{"formula": "clean Rh(111) surface", "case": "C atom (bonded to 3 H and N; one of 9 alike) of intact adsorbed Ta(NMe2)5, θ = 1.01 nm⁻²", "xc": "r2SCAN on r2SCAN+rVV10 geometries", "remark": "at best metastable, as a reacted form is lower; the hole is probably overscreened in this small cell; a charge-transfer final state, so the main line may lie higher", "Bader charge of C (with the core hole, counting its charge) [e]": -0.75, "adsorbate's gain of Bader electrons with the core hole (which overstates the charge transfer)": 0.74}
{"formula": "amorphous SiO2 after drying, with 1.4 free OH/nm² and exposed, strained Si centers", "case": "Si atom (in Cl5Si2; bonded to 3 Cl and Si) of reacted Si2Cl6 (split into Cl5Si2 (on O) and Cl (on Si)), θ = 0.69 nm⁻²", "xc": "PBEsol ΔSCF on r2SCAN+rVV10 geometries", "remark": "its lab check passed, but had no case like this; one small patch, and a learned potential made the glass; the surface is metastable, as it has a lower form; other products may be lower", "core-level Si 2p3/2 binding energy (from the vacuum level of the adsorbate-free surface, calibrated to one measured line) [eV]": 108.54, "core-level Si 2p3/2 binding-energy shift (relative to the substrate's own line) [eV]": -0.03}
{"formula": "AlN (wurtzite), B content 12.5% and Y content 12.5% of cation sites", "case": "cell relaxed to zero stress, single Al36B6Y6N48 SQS, all units switched together via the layered hexagonal phase", "xc": "DFT (PBEsol)", "spontaneous polarization (half the charge switched along c) [μC/cm²]": 129.1}
{"formula": "breaking of the Y-O bond in a cluster model of Y2O3, YCl2(H2O)-OY(OH)2(H2O), on reaction with HF2⁻ in the aqueous phase", "case": "plus 3 explicit H2O, etchant conc. 1 M, route beginning with attachment of the incoming group to the metal", "xc": "r2SCAN-D4/SMD//B3LYP-D4", "remark": "this method missed its lab check; the change with temperature is unreliable; the metal has fewer neighbors than in many solids, so may react far more easily than its film; the metal may hold too few waters; ωB97M-V's barriers on metals are below measured ones; forms with a further bridge, which can be much lower, were left out", "log10 of the Eyring rate per bond in s⁻¹ (80 °C, 1 mol/L of etchant)": 6.0}
{"formula": "organosilicate glass (SiCOH) with one methyl group to each Si (modelled as Si22C22O33H66)", "case": "reaction Si-O + NH3 → Si-NH2 + H-O of one molecule with one Si-O bond, at one 1.62 Å bond picked as typical, with the attacked Si bonded to 3 O and 1 C, and the leaving O to 2 Si at an angle of 150° to the bond", "xc": "PBE0-D3(BJ) on r2SCAN+rVV10 geometries", "remark": "the same calculation in r2SCAN+rVV10 missed its lab check on reaction energies; the glass is a bond-switching model", "reaction energy (from the free gas and the empty glass, negative if favourable) [eV]": 0.32}
{"formula": "isolated neutral Na–Sn atom pair", "case": "energies in the center-of-mass system, classical scattering by the repulsive branch of the lowest state identified", "xc": "scalar-relativistic CCSD(T)", "remark": "not checked against measurements", "momentum-transfer cross section (at 100 eV) [Å²]": 3.62, "momentum-transfer cross section (at 300 eV) [Å²]": 2.18, "momentum-transfer cross section (at 1000 eV) [Å²]": 1.06, "momentum-transfer cross section (at 3000 eV) [Å²]": 0.502}
{"formula": "Al2O3 in non-crystalline form", "case": "one Kr atom, at the minimum-energy site of one simulation cell, centre 2.48 Å from the closest atom of the guest-free glass, closest contact Kr···O = 2.71 Å", "xc": "r2SCAN on r2SCAN+rVV10 geometries", "remark": "not checked against measurements; a learned potential made the glass", "solution energy (from the free gas, negative if bound) [eV]": 1.58}
{"formula": "aqueous-phase reaction HF + Si(OH)2(CH3)(OSi(OH)3) → SiF(OH)2(CH3) + Si(OH)4", "case": "un-ionized molecules at 1 M in pure water, without explicit solvation", "xc": "ωB97M-V/C-PCM//B3LYP-D4", "remark": "checked against only a few measurements", "Gibbs energy of reaction at 25 °C [kJ/mol]": -30.2}
{"formula": "PtSi", "sg": "Pnma", "case": "self-supporting film (orientation (010), thickness 0.9 nm), thickness of 5 atomic planes", "xc": "RPBE on rescaled r2SCAN geometries", "remark": "this method missed its lab check on elements' work functions", "work function [eV]": 4.84}
{"formula": "SnO2 (space group P42/mnm) with 3.12% of the Sn atoms replaced by Zr (8.6×10²⁰ cm⁻³)", "case": "periodic dopants in the neutral charge state, lattice vectors of the r2SCAN-relaxed undoped host, spin-orbit effects omitted", "xc": "DFT (r2SCAN)", "remark": "not checked against measurements", "shift of the valence band edge on doping (aligned at the host's cores) [eV]": -0.003, "spectral weight kept by the valence band edge [%]": 100, "share of the valence band edge on Zr [%]": 0.0, "shift of the conduction band edge on doping (aligned at the host's cores) [eV]": 0.137, "spectral weight kept by the conduction band edge [%]": 95, "share of the conduction band edge on Zr [%]": 0.4}
{"formula": "5-atom rhodium nucleus on the graphene surface", "case": "most favorable lying-down configuration", "xc": "r2SCAN+rVV10", "shortest Rh-Rh distance within the cluster [Å]": 2.53, "shortest distance to a surface C atom [Å]": 2.12, "net Bader charge on the cluster [e]": 0.64, "net Hirshfeld spin moment on the cluster [μB]": 4.6, "adhesion energy against the free cluster frozen in this shape (positive if bound) [eV]": 2.98}
{"formula": "gas-phase ion-pair formation e⁻ + SiH2(py) → SiH(py)⁺ + H⁻ + e⁻", "case": "py: pyridine", "xc": "ωB97M-V//ωB97X-D3(BJ)", "remark": "not checked against measurements", "thermochemical threshold energy at 0 K [eV]": 8.10}
{"formula": "gaseous carbonyl fluoride (COF2)", "case": "C atom (bonded to O and 2 F), in the isolated-molecule limit", "xc": "r2SCAN on r2SCAN+rVV10 geometries", "Bader charge of C (ground state) [e]": 2.43, "Bader charge of C (with the core hole, counting its charge) [e]": 1.34}
{"formula": "aqueous [Fe(C2H3N3)(H2O)5]²⁺", "case": "octahedral, quintet, ligand bound by 1 ring N, protonated at ring N; ligand, in any protonation state: 1,2,4-triazole", "xc": "B3LYP-D4/C-PCM with no outer waters", "highest harmonic wavenumber [cm-1]": 3833}
{"formula": "gas-phase reaction Hf(tBu)(OMe)3 → HfH(OMe)3 + Me2C=CH2", "xc": "ωB97M(2)//PBE0-D3(BJ)", "remark": "not checked against measurements", "reaction enthalpy at 298 K [kJ/mol]": 94.0}
{"formula": "hydrogenated a-C containing 36 atom % H (C96H54 supercell)", "case": "one H2O molecule", "xc": "r2SCAN on r2SCAN+rVV10 geometries", "remark": "not checked against measurements; the glass is a bond-switching model; for the intact gas, which may also react with the glass", "barrier to permeation (highest point of the easiest path through the glass, relative to the free gas, median over 5 cells) [eV]": 1.18, "barrier to diffusion (highest point of the easiest path through the glass, relative to the lowest site, median over 5 cells) [eV]": 1.40}